Simulation summary

| Compound | System | Theory | Remark | Result |
|---|---|---|---|---|
| O₂Ge≡Ge• centre near the GeO2/Ge(001) interface, model 2 | 1.1 Å into the amorphous GeO2 from interface 1, total charge 0, reaction: Ge• + H2O → Ge-OH + H | r2SCAN+rVV10 | one path at one site in one model; the released atom ends up bonded, not free; an end point may not be fully relaxed; more than one step, with one saddle converged; the path dips below its start; not checked against measurements | forward barrier 1.40 eV |
| an N dangling bond (backed by three Ga) near the interface of SiO2 on the polar faces of GaN | 1.0 Å into the GaN from interface 2, the N face, (000-1), of GaN against SiO2, total charge 0, reaction: N• + H2 → N-H + H | HSE06 hybrid DFT | one path at one site in one model; the reactants have a lower arrangement; not checked against measurements | forward barrier 0.39 eV |
| O vacancy near the amorphous SiO2/amorphous InGaZnO4 interface | 1.2 Å into the amorphous InGaZnO4 from interface 2, total charge +1, reaction: H in the O vacancy → the vacancy + H on a nearby anion | HISS | one path at one site in one model; not checked against measurements | forward barrier 1.05 eV |
| a Si dangling bond (backed by one Ge, one O and one Si) near the interface of SiO2 on Si0.5Ge0.5(001) strained to Si | 0.7 Å into the Si0.5Ge0.5 from interface 2, total charge 0, reaction: Si• + H2O → Si-OH + H | r2SCAN+rVV10 | one path at one site in one model; the released atom ends up bonded, not free; not checked against measurements | forward barrier 0.12 eV |
| near-interface Si dangling bond with three Si back-bonds at Al2O3/Si(001) | 0.9 Å into the Si from interface 1, the upper (001) face of Si against Al2O3, total charge 0, reaction: Si-H + H′2 → Si-H′ + HH′ | r2SCAN meta-GGA | one path at one site in one model; more than one step, with one saddle converged; the same calculation in HSE06 missed its lab check | forward barrier 1.63 eV; reverse barrier 1.63 eV |
| trivalent silicon defect bonded to three carbon atoms near the interface of SiO2 on the polar faces of 4H-SiC | 0.8 Å into the 4H-SiC from interface 1, the Si face, (0001), of 4H-SiC against SiO2, total charge 0, reaction: Si• + HCl → Si-Cl + H | HSE06 hybrid DFT | one path at one site in one model; the released atom ends up bonded, not free; an end point may not be fully relaxed; the reactants have a lower arrangement; not checked against measurements | forward barrier 1.47 eV; reaction energy (final less initial state) -0.95 eV |
| regular O atom near the interface of amorphous Al2O3 on ZnO(11-20) | 1.3 Å into the amorphous Al2O3 from interface 2, total charge +1, reaction: O-H → H on another O, sought towards the channel's middle | r2SCAN meta-GGA | one path at one site in one model; the reactants have a lower arrangement; not checked against measurements | forward barrier 0.05 eV; reaction energy (final less initial state) -0.49 eV |
| an O vacancy near the interface of monoclinic HfO2(001) on amorphous SiO2 | 1.5 Å into the monoclinic HfO2 from interface 1, total charge 0, reaction: the O vacancy + H2 → 2 H on its cations | r2SCAN+rVV10 | one path at one site in one model; the H2 is bound to the site; the start was held apart, and is no minimum; a doubtful saddle; no saddle lies above both ends; not checked against measurements | forward barrier 0.00 eV |
| O vacancy near the amorphous Al2O3/amorphous SiO2 interface | 0.9 Å into the amorphous SiO2 from interface 1, total charge 0, reaction: Si-Si + H2 → Si-H + H-Si | HISS | one path at one site in one model; not checked against measurements | forward barrier 2.85 eV; reverse barrier 2.02 eV; reaction energy (final less initial state) 0.83 eV |
| Si dangling bond backed by two Si and one O near the SiO2/Si0.75Ge0.25(001) interface, with the Si0.75Ge0.25 strained to Si | 0.7 Å into the Si0.75Ge0.25 from interface 2, total charge 0, reaction: Si-H + H′2 → Si-H′ + HH′ | HISS | one path at one site in one model; the same calculation in HSE06 missed its lab check | forward barrier 1.66 eV |
| normal In-O bond near the interface of a-HfO2 on a-InGaZn4O7 | 0.7 Å into the amorphous InGaZn4O7 from interface 2, total charge 0, reaction: among the atoms of In-O + HF, a step that breaks Ga-F, Zn-O, Zn-O, Zn-O, O-Hf, Hf-O, Hf-O and O-H and forms Zn-F, Zn-O, Zn-O, O-Hf, O-Hf, Hf-O, Hf-O and O-H | r2SCAN meta-GGA | one path at one site in one model; a more direct path may be much lower; an end point may not be fully relaxed; may include a change elsewhere in the stack; more than one step, with one saddle converged; not checked against measurements | forward barrier 1.11 eV; reverse barrier 0.95 eV |
| O vacancy near the amorphous Al2O3/amorphous InGaZn4O7 interface | 0.4 Å into the amorphous Al2O3 from interface 2, total charge +1, reaction: H in the O vacancy → the vacancy + H on a nearby anion | r2SCAN meta-GGA | one path at one site in one model; not checked against measurements | forward barrier 1.32 eV; reverse barrier 0.63 eV; reaction energy (final less initial state) 0.69 eV |
| near-interface Ge dangling bond with three Ge back-bonds at Al2O3/Ge(001) | 0.6 Å into the Ge from interface 2, the lower (001) face of Ge against Al2O3, total charge +1, reaction: Ge-H + H in a bond of the channel → bare Ge + H2 | r2SCAN meta-GGA | one path at one site in one model; an end point may not be fully relaxed; more than one step, with one saddle converged; the path dips below its start; the reactants have a lower arrangement; not checked against measurements | forward barrier 0.72 eV |
| O vacancy near the amorphous HfO2/amorphous In2O3 interface | 1.0 Å into the amorphous HfO2 from interface 1, total charge 0, reaction: the O vacancy + H2 → 2 H on its cations | RPBE | one path at one site in one model; an end point may not be fully relaxed; may include a change elsewhere in the stack; more than one step, with one saddle converged; not checked against measurements | forward barrier 0.10 eV |
| N vacancy close to the Si3N4/GaN interface for the two polar orientations of GaN | 0.8 Å into the GaN from interface 2, the N face, (000-1), of GaN against Si3N4, total charge +1, reaction: the N vacancy + H2 → 2 H on its cations | r2SCAN meta-GGA | one path at one site in one model; the H2 is bound to the site; the start is hardly a minimum; not checked against measurements | forward barrier 0.01 eV; reaction energy (final less initial state) -1.33 eV |
| regular Si-Si bond near the nitrided SiO2/Si(001) interface | 1.2 Å into the Si from interface 1, total charge 0, reaction: Si-Si + H2S → Si-SH + H-Si | HISS | one path at one site in one model; not checked against measurements | forward barrier 2.16 eV; reverse barrier 1.15 eV; reaction energy (final less initial state) 1.01 eV |
| Si dangling bond back-bonded to two N and one O near the Si2N2O/Si(001) interface | 3.5 Å into the amorphous Si2N2O from interface 1, total charge 0, reaction: Si• + H2O → Si-OH + H | HISS | one path at one site in one model; the released atom ends up bonded, not free; not checked against measurements | forward barrier 1.27 eV; reverse barrier 1.34 eV; reaction energy (final less initial state) -0.07 eV |
| an O vacancy near the interface of HfO2/SiO2 on Si(001) | 0.3 Å into the Si from interface 1, the upper (001) face of Si against SiO2, total charge 0, reaction: among the atoms of Si-Si + HCl, a step that breaks Si-Si, Hf-Cl and O-H and forms Si-H, Si-Cl and Si-H | HSE06 hybrid DFT | one path at one site in one model; a more direct path may be much lower; an end point may not be fully relaxed; more than one step, with one saddle converged; not checked against measurements | forward barrier 1.97 eV |
| an As dangling bond (backed by two Ga and one Al) near the interface of Al2O3 on As-terminated GaAs(001) | 1.0 Å into the GaAs from interface 2, the lower As-terminated (001) face of GaAs against Al2O3, total charge 0, reaction: among the atoms of As• + HF, a step that breaks As-H and Al-F and forms As-H and Al-F | HISS | one path at one site in one model; a more direct path may be much lower; the dangling bond's spin starts on another atom; an end point may not be fully relaxed; more than one step, with one saddle converged; not checked against measurements | forward barrier 1.92 eV; reverse barrier 0.76 eV |
| O vacancy near the amorphous Al2O3/amorphous In3GaZn2O8 interface | 0.4 Å into the amorphous In3GaZn2O8 from interface 1, total charge 0, reaction: the O vacancy + H2 → 2 H on its cations | r2SCAN+rVV10 | one path at one site in one model; not checked against measurements | forward barrier 0.73 eV; reverse barrier 1.26 eV; reaction energy (final less initial state) -0.53 eV |
| O vacancy near the amorphous HfO2/amorphous In3GaZn2O8 interface | 0.5 Å into the amorphous In3GaZn2O8 from interface 2, total charge +1, reaction: H in the O vacancy → the vacancy + H on a nearby anion | HSE06 hybrid DFT | one path at one site in one model; not checked against measurements | forward barrier 1.41 eV |
| regular O site near the interface between amorphous InGaZnO4 and amorphous HfO2 on top of it | 6.4 Å into the amorphous InGaZnO4 from interface 1, total charge +1, reaction: O-H → H on another O, sought towards the channel's middle | HISS | one path at one site in one model; not checked against measurements | forward barrier 0.05 eV; reverse barrier 0.42 eV; reaction energy (final less initial state) -0.36 eV |
| Si•(Si₂Ge) dangling bond near the HfO2/SiO2/Si0.5Ge0.5(001) interface with the Si0.5Ge0.5 held to the Si in-plane lattice | 0.6 Å into the Si0.5Ge0.5 from interface 4, the lower (001) face of Si0.5Ge0.5 against SiO2, total charge 0, reaction: Si• + H2 → Si-H + H | r2SCAN+rVV10 | one path at one site in one model; the released atom ends up bonded, not free; the same calculation in HSE06 missed its lab check | forward barrier 0.98 eV |
| O vacancy near the amorphous Al2O3/amorphous InGaZnO4 interface | 5.1 Å into the amorphous Al2O3 from interface 2, total charge 0, reaction: the O vacancy + H2 → 2 H on its cations | r2SCAN+rVV10 | one path at one site in one model; not checked against measurements | forward barrier 0.57 eV; reverse barrier 1.64 eV; reaction energy (final less initial state) -1.07 eV |